## tetragonal CoFeMgNb (P4/mmm, no. 123), 2:2 superlattice
mBEEF results
average DOS within approximately ±0.4 eV of the Fermi level: 0.392 states/eV per atom

## TiVN2 (R-3m), 1 + 1 superlattice
v2-sregTM results
average DOS within approximately ±0.4 eV of the Fermi level: 0.579 states/eV per atom

## orthorhombic Cu5Mn (Amm2, no. 38)
LDA results
remark: not the ground state
average DOS within approximately ±0.4 eV of the Fermi level: 0.475 states/eV per atom
spin polarization P close to the Fermi level: -30.83 %
highest spin magnetic moment among all atomic sites: 3.416 μ_B

## tetragonal AsLaRu2Si (I4mm, no. 107)
HSE06 results
average DOS within approximately ±0.4 eV of the Fermi level: 0.325 states/eV per atom

## MgZrCo2Ni2 (Imm2), 1 + 1 superlattice
HLE17 results
average DOS within approximately ±0.4 eV of the Fermi level: 0.753 states/eV per atom
spin polarization P close to the Fermi level: -45.09 %
highest spin magnetic moment among all atomic sites: 1.253 μ_B

## tetragonal Co3Ir2 (I4/mmm, no. 139)
PBEsol results
average DOS within approximately ±0.4 eV of the Fermi level: 1.338 states/eV per atom
spin polarization P close to the Fermi level: -11.01 %
highest spin magnetic moment among all atomic sites: 1.456 μ_B

## orthorhombic B3CrMo (Amm2, no. 38), 1:1 superlattice
PBEsol results
average DOS within approximately ±0.4 eV of the Fermi level: 0.566 states/eV per atom
spin polarization P close to the Fermi level: 12.14 %
highest spin magnetic moment among all atomic sites: 1.113 μ_B

## tetragonal Hf2InSc4Tl (P4/mmm, no. 123), 1:1 superlattice
v2-sregTM results
average DOS within approximately ±0.4 eV of the Fermi level: 0.990 states/eV per atom

## MnP-type TeZr
HSE06 results
average DOS within approximately ±0.4 eV of the Fermi level: 0.335 states/eV per atom

## tetragonal IrRhTaZn (I-4m2, no. 119)
r2SCAN results
average DOS within approximately ±0.4 eV of the Fermi level: 0.283 states/eV per atom

## orthorhombic AgAu2In (Pmmn, no. 59)
PBEsol results
average DOS within approximately ±0.4 eV of the Fermi level: 0.310 states/eV per atom

## orthorhombic FeMnNb (Imma, no. 74)
PBEsol results
average DOS within approximately ±0.4 eV of the Fermi level: 1.416 states/eV per atom

## orthorhombic BiLuO2Y (Cmmm, no. 65), 1:1 superlattice
mBEEF results
average DOS within approximately ±0.4 eV of the Fermi level: 0.111 states/eV per atom

## Nb5Pd (P4/mmm)
AM05 results
average DOS within approximately ±0.4 eV of the Fermi level: 1.051 states/eV per atom

## orthorhombic Ca2GaPd2 (Fdd2, no. 43)
r2SCAN+D3(BJ) results
average DOS within approximately ±0.4 eV of the Fermi level: 0.433 states/eV per atom

## rhombohedral BaCoLa2 (R3m, no. 160)
HSE06 results
average DOS within approximately ±0.4 eV of the Fermi level: 0.837 states/eV per atom

## monoclinic As2MnP2Ru (P2/m, no. 10), 1:1 superlattice
PBEsol+SOC results
average DOS within approximately ±0.4 eV of the Fermi level: 0.360 states/eV per atom
highest spin magnetic moment among all atomic sites: 1.095 μ_B
max. abs. orbital moment on a single atom: 0.026 μ_B

## PtPdGe (P4/nmm)
r2SCAN results
average DOS within approximately ±0.4 eV of the Fermi level: 0.181 states/eV per atom

## tetragonal AgAuTa6 (P4/mmm, no. 123), 2:2 superlattice
PBEsol results
average DOS within approximately ±0.4 eV of the Fermi level: 0.882 states/eV per atom

## tetragonal Al2CuRu2 (I4mm, no. 107)
r2SCAN results
average DOS within approximately ±0.4 eV of the Fermi level: 0.837 states/eV per atom

## tetragonal PSb2Y3 (I4/mmm, no. 139)
MS1 results
average DOS within approximately ±0.4 eV of the Fermi level: 0.128 states/eV per atom

## tetragonal NiPdPtTa (P4/mmm, no. 123), 2:2 superlattice
PBEsol results
average DOS within approximately ±0.4 eV of the Fermi level: 0.469 states/eV per atom

## monoclinic CHf2N2Zr2 (P2, no. 3), 2:2 superlattice
LAK results
average DOS within approximately ±0.4 eV of the Fermi level: 0.463 states/eV per atom

## tetragonal AsLaPd2Sb (P4/nmm, no. 129)
HSE06 results
average DOS within approximately ±0.4 eV of the Fermi level: 0.273 states/eV per atom

## TaTi (P4/mmm), 3 + 3 superlattice
LDA results
average DOS within approximately ±0.4 eV of the Fermi level: 1.707 states/eV per atom

## tetragonal Al6FeLa2Ru (P4/mmm, no. 123), 2:2 superlattice
N12 results
average DOS within approximately ±0.4 eV of the Fermi level: 0.478 states/eV per atom

## tetragonal PdPtSi (P4/nmm, no. 129)
HSE06 results
average DOS within approximately ±0.4 eV of the Fermi level: 0.157 states/eV per atom

## MoWPt4Co2 (C2/m), 2 + 2 superlattice
r2SCAN results
average DOS within approximately ±0.4 eV of the Fermi level: 0.867 states/eV per atom
spin polarization P close to the Fermi level: -13.70 %
highest spin magnetic moment among all atomic sites: 1.701 μ_B

## orthorhombic IrNi3 (Imm2, no. 44)
HSE06 results
remark: doubtful: the cells may be in different spin or electronic states, so their differences needn't come from the stated change
average DOS within approximately ±0.4 eV of the Fermi level: 0.474 states/eV per atom
spin polarization P close to the Fermi level: -38.22 %
highest spin magnetic moment among all atomic sites: 0.903 μ_B

## monoclinic P5Sb (Cm, no. 8)
r2SCAN results
average DOS within approximately ±0.4 eV of the Fermi level: 0.137 states/eV per atom

## orthorhombic CoLa2RhSr2 (Amm2, no. 38), 1:1 superlattice
PBEsol results
average DOS within approximately ±0.4 eV of the Fermi level: 0.949 states/eV per atom

## orthorhombic Hf2InTi2 (Pmmm, no. 47), 1:1 superlattice
rSCAN results
average DOS within approximately ±0.4 eV of the Fermi level: 1.092 states/eV per atom